According to r²SCAN, Hf5Ru11B4 in P4/m has a mean atomic volume of 13.6 A^3/atom.